DFT results

| Formula | Symmetry | System | Theory | Result |
|---|---|---|---|---|
| Ba2ThS6 | P42/nmc | (100) surface, 10.9 Å film | r2SCAN | ionization energy 4.48 eV |
| (11$\bar{2}$0) nickel carbide surface | P6$_{3}$22 | 11.3 Å film | r2SCAN+rVV10 | workfunction 4.64 eV |